Computed values

Task: estimate the DFT (r2SCAN) result for the (121) surface of YAP (yttrium orthoaluminate).
Answer: ionization potential 6.7 eV